First-principles data

When tetragonal CsLiS (space group P4/nmm) is calculated with DFT-r2SCAN (remark: doubtful), the effective mass of electrons is 0.66 m0.